{"compound": "LiGaSeS", "space_group": "I212121", "method": "r2SCAN+D4", "low-frequency dielectric constant": 8}